First-principles data

1. MgCd7S4Se4 in P1, indium dopant on a cadmium site (site 2 of 7), 1 in every 14 substituted: rVV10 (remark: doubtful: it includes the strain energy of another functional's geometry) substitution energy 0.67 eV